{"compound": "antifluorite Rb₂S", "space_group": "Fm3̄m, No. 225", "system": "(331) face, terminated by Rb over S, from the bulk band edges", "method": "HSE06", "E_vac − E_CBM [eV]": 0.89}
{"compound": "CaZn2As2", "space_group": "P-3m1", "system": "C on As's site, in the growth that favours it most", "method": "r²SCAN with HSE06 band edges", "formation energy with the Fermi level at midgap [eV]": 2.02}
{"compound": "L10 CuNi", "system": "(100) face, terminated by half a layer of Ni over Cu", "method": "r²SCAN", "surface energy per unit area [J m⁻²]": 2.08}
{"compound": "RbSbBrF₃", "space_group": "P1̄, No. 2", "system": "(001) face, terminated by F over Rb", "method": "r²SCAN", "directionally averaged tensile surface stress [N/m]": 0.1}
{"compound": "Pb₆O₁₀BN", "space_group": "Pmmn, No. 59", "system": "(011) face, terminated by O over O", "method": "r²SCAN+rVV10", "out-of-plane displacement of outer oxygen atoms (positive away from the slab centre) [Å]": -0.25}
{"compound": "Ga₂Co₃La", "space_group": "P6/mmm, No. 191", "system": "(202̄1) face, terminated by half a layer of Ga over 2 Co", "method": "r²SCAN", "WF [eV]": 3.81}
{"compound": "monoclinic HfO₂", "system": "aluminum-lutetium pair (Al_Hf–Lu_Hf)", "method": "HSE06", "remark": "the host may rearrange around Al_Hf–Lu_Hf(0)", "magnetic moment (q = 0) [μ_B]": 0}
{"compound": "ordered Rb₀.₅Na₀.₅ZnP", "space_group": "P3̄m1, No. 164", "system": "carbon substitutional on phosphorus (C_P)", "method": "r²SCAN with HSE06 band edges", "acceptor level (0/−) above E_v [eV]": 0.39, "acceptor level (0/−) below E_c [eV]": 1.22}
{"compound": "CdZnS2", "space_group": "Pmc21", "system": "Pr on Cd's site", "method": "HSE06", "remark": "4f levels left out", "donor level (+/0) above E_v [eV]": 2.58, "donor level (+/0) below E_c [eV]": 0.03}
{"compound": "CuMgVO4", "space_group": "Cmcm", "system": "(010) surface, ending in 2 O over Cu", "method": "r²SCAN", "surface energy per unit area [J m⁻²]": 0.59}
{"compound": "MgCaBaSbP", "space_group": "Cmc2₁, No. 36", "system": "antimony vacancy (V_Sb)", "method": "r²SCAN+rVV10 with HSE06 band edges", "remark": "further charges may be stable", "double donor level (2+/+) above E_v [eV]": 0.44, "double donor level (2+/+) below E_c [eV]": 0.85, "donor level (+/0) above E_v [eV]": 1.28, "donor level (+/0) below E_c [eV]": 0.02}
{"compound": "anatase TiO2", "space_group": "I41/amd", "system": "Pb on Ti's site, in the growth that favours it most", "method": "r²SCAN with HSE06 band edges", "formation energy in the 0 charge state with the Fermi level at the valence band maximum [eV]": 2.17}